HSE06 on r²SCAN geometries gives an O atom (bonded to 1 In and 2 Zn; 2.73 Å from the defect) at interstitial H (charge -1; as a hydroxyl; nearest metals Ga at 2.4 Å, Zn at 2.4 Å, Ga at 2.6 Å, In at 2.8 Å and Zn at 2.9 Å) in amorphous indium gallium zinc oxide with an atomic ratio of In:Ga:Zn = 2:2:1 (remark: such values missed their lab check; a learned potential made the glass; it may ionize in a larger cell; metals trap two of the electrons, and in HSE06 such forms are almost never as stable as charge +1) a nuclear quadrupole coupling constant C_Q of ¹⁷O of 5.37 MHz.
PBEsol ΔSCF on HSE06 geometries predicts that an O atom (bonded to 1 H at 0.97 Å, 1 Ga at 1.84 Å and 1 In at 2.19 Å; bonded to the added H; 2.3 Å into the amorphous InGa3Zn2O8 from the interface) at C on O's site with added H (charge +4; spin moment 1 μB; 1.0 Å into the amorphous InGa3Zn2O8 from the interface) in a stack of HfO2 on InGa3Zn2O8 (both amorphous) (remark: atoms' shifts narrowly missed their lab check; one small model of the interface; includes a wider rearrangement of the stack; atoms move off their sites; a lower structure may be missing) has an initial-state contribution to the O 1s core-level shift relative to the same atom without the defect of 1.08 eV and a final-state (screening) contribution to the O 1s binding energy shift relative to the same atom in the defect-free structure of 0.98 eV.